According to r²SCAN, one extra W atom in porous carbon-doped silicon oxide (SiCOH) with two methyl groups for each three Si (in charge state +1, mean value across supercells) (remark: the glass is a bond-switching model) has an atoms-in-molecules charge of W in the pre-migration state of 1.70 e, a net spin moment at the initial site of the migration path of 1.7 μB, a NN distance of W (initial state, IS, of the migration path) of 1.68 Å and a host strain energy at the start of the migration path of 8.68 eV. At the r2SCAN on r2SCAN+rVV10 geometries level, a W atom (in CH3F4W; bonded to 4 F and C, and to O of the surface) of the adsorbed product of the step O-WF5* + AlMe3 → O-WMeF4* + AlMe2F (earlier: WF6 binds at O-H and loses F as HF) on hydroxylated α-cristobalite SiO2(101) (single silanols, 4.9 OH/nm²) (0.61 nm⁻² coverage) (remark: the product may have lower forms) shows an initial-state Bader charge of W (no core hole) of 3.12 e. At the r²SCAN level, interstitial W in tantalum(III) nitride (TaN) (P-62m) shows a q_Bader(W) of -0.18 e, a local magnetic moment on W of 0 μB, an Ω_rel of 22.4 Å³, a minimum W-N distance of 2.15 Å and a minimum W-Ta distance of 2.35 Å. According to r²SCAN, W migration by the vacancy mechanism in IrAl (Pm-3m) (on Ir's site, paired with a vacancy of Ir) (remark: a structure wasn't relaxed in its final electronic state) has a Bader charge on W at the saddle point of -2.06 e, a W magnetic moment at the saddle point of 0 μB, a transition-state relaxation volume of 5.1 Å³, a closest W-Al contact in the saddle-point configuration of 2.55 Å and a closest W-Ir contact in the saddle-point configuration of 2.94 Å.